compound	case	method	valence band maximum below the vacuum level [eV]	lab value
(110) NaCl-type BaS surface	t_film = 9.1 Å	BLYP+D3(BJ)	3.2	BaS (cubic, Fm-3m): ionisation energy 4.9 eV (298 K, photoelectric threshold)